{"compound": "amorphous InGaZnO4 quenched at 3 K/ps", "system": "O atom (bonded to 3 In and 1 Ga; 3.87 Å from the defect) at an O vacancy (charge +2; the missing O was bonded to 2 In, 1 Ga and 1 Zn; nearest metals Zn at 2.0 Å, In at 2.4 Å, Ga at 2.6 Å, In at 2.8 Å and Zn at 3.2 Å)", "method": "HSE06 on r2SCAN geometries", "remark": "such values missed their lab check; a learned potential made the glass", "¹⁷O quadrupole coupling constant (C_Q) [MHz]": -2.90}
{"compound": "amorphous In-Ga-Zn oxide (In:Ga:Zn = 2:1:1)", "system": "O atom (bonded to 2 In, 1 Ga and 1 Zn; 3.06 Å from the defect) at interstitial H (charge -1; as H on metal; nearest metals Zn at 1.5 Å, Ga at 2.1 Å, In at 2.6 Å, In at 3.2 Å and Ga at 3.5 Å)", "method": "LAK on r2SCAN geometries", "remark": "such values missed their lab check; a learned potential made the glass; usually not the lowest form at this charge", "¹⁷O quadrupole coupling constant (C_Q) [MHz]": -2.24}
{"compound": "amorphous Ga-Zn-O with Ga:Zn = 1:2", "system": "O atom (bonded to 1 Ga and 2 Zn; 2.94 Å from the defect) at an O vacancy (charge 0; the missing O was bonded to 1 Ga and 2 Zn; nearest metals Zn at 1.4 Å, Ga at 1.5 Å, Zn at 2.2 Å, Ga at 3.2 Å and Ga at 3.5 Å)", "method": "r²SCAN", "remark": "such values missed their lab check; a learned potential made the glass; the sign means little, as η is near 1", "¹⁷O quadrupole coupling constant (C_Q) [MHz]": -4.01, "EFG asymmetry parameter η": 0.96}
{"compound": "a-In2O3", "system": "O atom (bonded to 3 In; 2.90 Å from the defect) at interstitial H (charge -1; as H on metal; nearest metals In at 1.9 Å, In at 2.0 Å, In at 2.8 Å, In at 2.8 Å and In at 3.3 Å)", "method": "LAK on r2SCAN geometries", "remark": "such values missed their lab check; a learned potential made the glass; usually not the lowest form at this charge", "¹⁷O quadrupole coupling constant (C_Q) [MHz]": 4.25}
{"compound": "amorphous In-Ga-O with In:Ga = 1:1", "system": "O atom (bonded to 1 In and 3 Ga; 1.80 Å from the defect) at an O vacancy holding two H (charge +2; as one H on metal and a hydroxyl; the missing O was bonded to 1 In and 2 Ga; nearest metals Ga at 1.6 Å, In at 2.1 Å, Ga at 2.7 Å, Ga at 3.0 Å and In at 3.2 Å)", "method": "LAK on r2SCAN geometries", "remark": "such values missed their lab check; a learned potential made the glass", "¹⁷O quadrupole coupling constant (C_Q) [MHz]": -3.73}
{"compound": "amorphous InGaZnO_x (In/Ga/Zn molar ratio 1/1/2)", "system": "O atom (bonded to 2 In, 1 Ga and 1 Zn; 3.33 Å from the defect) at an O vacancy (charge 0; the missing O was bonded to 2 In and 2 Zn; nearest metals Zn at 1.7 Å, In at 1.8 Å, In at 2.5 Å, Zn at 2.6 Å and Zn at 3.5 Å)", "method": "LAK on r2SCAN geometries", "remark": "such values missed their lab check; a learned potential made the glass", "¹⁷O quadrupole coupling constant (C_Q) [MHz]": 4.61}
{"compound": "amorphous InGaZnO_x (In/Ga/Zn molar ratio 5/1/6)", "system": "O atom (bonded to 3 In at 2.08 to 2.14 Å), quenched sample no. 3, free of defects", "method": "r2SCAN with semicore states", "remark": "such values missed their lab check; a learned potential made the glass", "¹⁷O quadrupole coupling constant (C_Q) [MHz]": 3.55}